Calculated properties

DFT (LDA) predicts that Ni5Zn8 (I-43m) has a shear modulus of elasticity of 59 GPa and an elastic modulus of 160 GPa.

DFT-r2SCAN gives TaNi4IrAuTe2 (C2/m) a shear modulus of elasticity of 42 GPa and an elastic modulus of 113 GPa.

DFT-r2SCAN gives BaRuO4 (P21/c) a shear modulus of elasticity of 18 GPa and an elastic modulus of 49 GPa.

r2SCAN+rVV10 predicts that HgCd3O2F4 (Ibca) has a shear modulus of elasticity of 20 GPa and an elastic modulus of 56 GPa.

r2SCAN+D4 gives W12Te2Se11S11 (P31m) a shear modulus of elasticity of 36 GPa and an elastic modulus of 88 GPa.

DFT-r2SCAN predicts that CsGa4O(OH)3F8 (P1) has a shear modulus of elasticity of 55 GPa and an elastic modulus of 137 GPa.

r2SCAN+U predicts that Ba2V3O8 (Pba2) has a shear modulus of elasticity of 33 GPa and an elastic modulus of 84 GPa.

DFT-r2SCAN predicts that Li2VS2 (P-3m1) has a shear modulus of elasticity of 43 GPa and an elastic modulus of 105 GPa.

DFT-r2SCAN gives Sc6CO6 (R-3m) a shear modulus of elasticity of 87 GPa and an elastic modulus of 222 GPa.

r2SCAN+U gives Cs8Mo3O12(AsO4) (P1) a shear modulus of elasticity of 9 GPa and an elastic modulus of 24 GPa.

DFT-r2SCAN gives Hf4Os7Ge6 (Im-3m) a shear modulus of elasticity of 136 GPa and an elastic modulus of 341 GPa.

DFT-r2SCAN predicts that Co5Cu3Al8 (Pm-3m) has a shear modulus of elasticity of 85 GPa and an elastic modulus of 216 GPa.

r2SCAN+rVV10 predicts that ZnMoTeO6 (P21212) has a shear modulus of elasticity of 34 GPa and an elastic modulus of 88 GPa.

DFT-r2SCAN gives Ta2WN5 (C2/m) a shear modulus of elasticity of 97 GPa and an elastic modulus of 257 GPa.

r2SCAN+U+rVV10 gives CuSeO4 (P-1) a shear modulus of elasticity of 35 GPa and an elastic modulus of 89 GPa.

r2SCAN+rVV10 predicts that Mg2VS3 (P-3m1) has a shear modulus of elasticity of 60 GPa and an elastic modulus of 146 GPa.

DFT-PBEsol predicts that RhAlSb (F-43m) has a shear modulus of elasticity of 33 GPa and an elastic modulus of 90 GPa.

DFT-r2SCAN predicts that NdCoOsSi2 (I-4m2) has a shear modulus of elasticity of 99 GPa and an elastic modulus of 243 GPa.

DFT-r2SCAN gives Gd4Cu2O (I4/mmm) a shear modulus of elasticity of 26 GPa and an elastic modulus of 71 GPa.

r2SCAN+rVV10 predicts that Y5Zr3N8 (R-3m) has a shear modulus of elasticity of 153 GPa and an elastic modulus of 368 GPa.

DFT-r2SCAN predicts that CsNi12N4 (P4/mmm) has a shear modulus of elasticity of 24 GPa and an elastic modulus of 63 GPa.

r2SCAN+rVV10 gives FeSe2 (Pa-3) a shear modulus of elasticity of 112 GPa and an elastic modulus of 261 GPa.

DFT-r2SCAN predicts that Sc6Hf2N7 (P-3m1) has a shear modulus of elasticity of 153 GPa and an elastic modulus of 368 GPa.

DFT-r2SCAN gives Ti2TaB4 (Imm2) a shear modulus of elasticity of 234 GPa and an elastic modulus of 539 GPa.